Calculated properties

r2SCAN, from the optical spectrum run on TaPd5 [Cmmm] finished: plasma energy of the free electrons = 3.90 eV
HSE06 run on Mg2HgZnTe4 [I-42m] finished: calculated band gap = 1.90 eV